DFT results

r2SCAN predicts that SrMg3(CO3)4 (R32) has a largest Pockels coefficient of 1.78 pm/V, a largest n3r of 7.81 pm/V and a largest n3r over the permittivity along the field of 1.00 pm/V.